Calculated properties

non-crystalline HfO2 with an areal fluorine density of 6.7 atoms nm⁻², tricarbonyl(trimethylenemethane)ruthenium adsorbed on a full inhibitor layer of aniline (bound by aniline → aniline*; 3.3 per nm²), cell footprint 1.19 nm², gas pressure set to 10 Pa
functional: transition-state theory on ωB97M-V//r2SCAN+rVV10
remark: not checked against measurements; one patch of a glass that a learned potential made; the slab has a lower form; with estimated vibrations
log10 of the equilibrium fractional coverage by the intact molecule, ignoring reactions (250 °C): -7.8

bare Ru(10-10) surface, MoCl5 adsorbed on a full inhibitor layer of (dimethylamino)trimethylsilane (bound by SiMe3(NMe2) → SiC5H14N* + ½ H2; 2.2 per nm²), cell footprint 0.92 nm², gas pressure set to 10 Pa
functional: transition-state theory on r2SCAN+rVV10
remark: not checked against measurements; r2SCAN+rVV10's magnetism here may be an artefact; with estimated vibrations
log10 of the equilibrium fractional coverage by the intact molecule, ignoring reactions (400 °C): 0.0

dehydrated surface of amorphous SiO2 bearing strained, exposed Si centers and 1.4 free OH groups per square nanometer, bis(ethylcyclopentadienyl)ruthenium adsorbed on a full inhibitor layer of butanethiol (bound by BuSH → C4H9S* + H*; 0.7 per nm²), cell footprint 1.45 nm², gas pressure set to 10 Pa
functional: transition-state theory on HSE06-D3(BJ)//r2SCAN+rVV10
remark: not checked against measurements; one patch of a glass that a learned potential made; the slab has a lower form; with estimated vibrations
log10 of the equilibrium fractional coverage by the intact molecule, ignoring reactions (250 °C): -5.6

bare (100) face of TiN, (ethylcyclopentadienyl)(pyrrolyl)ruthenium adsorbed on a full inhibitor layer of bis(dimethylamino)dimethylsilane (bound by SiMe2(NMe2)2 → SiC4H12N* + C2H6N*; 1.1 per nm²), cell footprint 1.78 nm², gas pressure set to 10 Pa
functional: transition-state theory on optB88-vdW//r2SCAN+rVV10
remark: not checked against measurements; its electronic state is in doubt; with estimated vibrations
log10 of the equilibrium fractional coverage by the intact molecule, ignoring reactions (250 °C): -7.1

bare cubic TaN(100), distorted, HfCl4 adsorbed on a full inhibitor layer of pyridine (bound by pyridine → C5H4N* + ½ H2; 5.2 per nm²), less one molecule per cell,, 1.54 nm² cell, gas at 10 Pa
functional: transition-state theory on r2SCAN+rVV10
remark: not checked against measurements; the ideal slab's distortion is peculiar to this cell; with estimated vibrations
log10 of the equilibrium fractional coverage by the intact molecule, ignoring reactions (250 °C): 0.0

bare W(110) surface, HfCl4 adsorbed on a full inhibitor layer of octylphosphonic acid (bound by OctPO3H2 → PC8H18O3* + ½ H2; 5.4 per nm²), cell footprint 1.48 nm², gas pressure set to 10 Pa
functional: transition-state theory on r2SCAN+rVV10
remark: not checked against measurements; with estimated vibrations
log10 of the equilibrium fractional coverage by the intact molecule, ignoring reactions (250 °C): -8.9

bare Cu(111) surface, dicarbonyl(cyclopentadienyl)cobalt adsorbed on a full inhibitor layer of aniline (bound by aniline → C6H6N* + ½ H2; 5.4 per nm²), cell footprint 1.48 nm², gas pressure set to 10 Pa
functional: transition-state theory on r2SCAN+rVV10
remark: not checked against measurements; with estimated vibrations
log10 of the equilibrium fractional coverage by the intact molecule, ignoring reactions (250 °C): -10.0

amorphous Si3N4 with 4.3 F and 4.3 NH per nm², tetrakis(tert-butoxo)hafnium adsorbed, 1.16 nm² cell, gas at 10 Pa
functional: transition-state theory on rev-vdW-DF2//r2SCAN+rVV10
remark: not checked against measurements; crowded by its periodic images; one patch of a glass that a learned potential made; the slab has a lower form
log10 of the equilibrium fractional coverage by the intact molecule, ignoring reactions (250 °C): -7.1

bare Mo(110) surface, triisobutylaluminium adsorbed on a full inhibitor layer of (dimethylamino)trimethylsilane (bound by SiMe3(NMe2) → SiC5H14N* + ½ H2; 2.0 per nm²), less one molecule per cell,, cell footprint 1.54 nm², gas pressure set to 10 Pa
functional: transition-state theory on optB88-vdW//r2SCAN+rVV10
remark: not checked against measurements; with estimated vibrations
log10 of the equilibrium fractional coverage by the intact molecule, ignoring reactions (250 °C): 0.0

product state of O-H* + CoCp(CO)2 → O-Co(CO)2* + CpH on a-Al2O3 at 7.2 OH nm⁻², H2 adsorbed, cell footprint 1.11 nm², gas pressure set to 10 Pa
functional: transition-state theory on rev-vdW-DF2//r2SCAN+rVV10
remark: not checked against measurements; one patch of a glass that a learned potential made; the slab has a lower form
log10 of the equilibrium fractional coverage by the intact molecule, ignoring reactions (250 °C): -8.4

a-MoO3 with 4.1 OH/nm² (Mo native oxide model), HfCl4 adsorbed on a full inhibitor layer of ethanol (bound by EtOH + OH* → C2H5O* + H2O; 3.4 per nm²), less one molecule per cell,, cell footprint 1.46 nm², gas pressure set to 10 Pa
functional: transition-state theory on optB88-vdW//r2SCAN+rVV10
remark: not checked against measurements; one patch of a glass that a learned potential made; with estimated vibrations
log10 of the equilibrium fractional coverage by the intact molecule, ignoring reactions (250 °C): 0.0

dimerized Si(100)-(2×1) slab bearing one OH per dimer along one side of the row and one H per dimer along the other, bis(cyclopentadienyl)ruthenium adsorbed, cell footprint 1.18 nm², gas pressure set to 10 Pa
functional: transition-state theory on HSE06-D3(BJ)//r2SCAN+rVV10
remark: not checked against measurements
log10 of the equilibrium fractional coverage by the intact molecule, ignoring reactions (250 °C): -5.1